Computed values

DFT-r2SCAN gives transgranular (lattice) diffusion of Zn in fcc Al (remark: this method missed its lab check) a Zn_Al–V_Al pair migration barrier of 0.71 eV.